Simulation summary

crystal, system, theory, remark, NQCC C_Q for ¹⁷O [MHz]
amorphous phase of In-Ga-Zn-O with 1:1:2 cation stoichiometry, "O atom (bonded to 2 In and 2 Zn; to 2 In and 1 Zn without the defect; 3.27 Å from the defect) at an O vacancy (charge +2; the missing O was bonded to 1 In, 1 Ga and 2 Zn; nearest metals Zn at 2.4 Å, In at 2.4 Å, Zn at 2.6 Å, Ga at 2.8 Å and Ga at 3.6 Å)", HSE06 on r2SCAN geometries, such values missed their lab check; a learned potential made the glass; includes a lasting rearrangement of the glass, 3.84